compound  symmetry  case  functional  result
Sr2NbTiO6  P4/mmm, tetragonal  ε_biax = -3% in the (110) plane  PET-OMAD-S (machine-learned potential)  strain energy per atom 25.16 meV/atom; mean in-plane normal stress in the tension-positive convention -11.29 GPa
AgLiCl2  R-3m  +1% uniaxial strain along [0001]  PBEsol  cell volume per atom 18.5 Å³ per atom